InGaZnO4 in a low-density amorphous state at 5.53 g/cm³, O atom (bonded to 1 In, 2 Ga and 1 Zn; 3.14 Å from the defect) at interstitial H (charge -1; as H on metal; nearest metals Zn at 1.7 Å, Ga at 1.8 Å, Zn at 2.2 Å, Ga at 2.9 Å and Ga at 3.1 Å) by r2SCAN (remark: such values missed their lab check; a learned potential made the glass; usually not the lowest form at this charge) => ¹⁷O C_Q 2.83 MHz, ηQ 0.82
a-In–Ga–Zn–O with cation ratio In:Ga:Zn = 4:1:1, O atom (bonded to 3 In and 1 Zn; 2.49 Å from the defect) at an O vacancy holding one H (charge -1; as H on metal; the missing O was bonded to 1 In and 2 Ga; nearest metals Zn at 1.7 Å, In at 1.8 Å, In at 2.3 Å, In at 2.4 Å and Ga at 3.5 Å) by LAK on r2SCAN geometries (remark: such values missed their lab check; a learned potential made the glass; metals trap two of the electrons, and in HSE06 such forms are almost never as stable as charge +1) => ¹⁷O C_Q 1.74 MHz
amorphous form of Ga2O3, O atom (bonded to 3 Ga at 1.86 to 1.94 Å), defect-free, quenched sample 1 by LAK on r2SCAN geometries (remark: such values missed their lab check; a learned potential made the glass) => ¹⁷O C_Q 5.62 MHz